1. the reactant complex of the gas-phase protolysis Ti(CH3O)2I2 + CH3OH → Ti(CH3O)3I + HI, singlet: ωB97X-D3(BJ) H-I distance (bond that the reaction forms) 2.73 Å, H-I Mayer bond order (bond that the reaction forms) 0.04
2. gas-phase TS for protolytic formation of Mo(NH2NH)I3 from MoI4 and N2H4 with release of HI, triplet path: ωB97X-D3(BJ) H-I distance (forming bond) 1.81 Å, H-I Mayer bond order (forming bond) 0.71
3. pre-reaction complex of the gas-phase silylation MoI4 + SiH2Cl2 → Mo(SiHCl2)I3 + HI, triplet: ωB97X-D3(BJ) H-I distance (bond that the reaction forms) 3.40 Å, H-I Mayer bond order (bond that the reaction forms) 0.00
4. gas-phase silylation TS for HfI4 + SiHCl3 → Hf(SiCl3)I3 + HI, singlet path: ωB97X-D3(BJ) H-I distance (forming bond) 1.70 Å, H-I Mayer bond order (forming bond) 0.70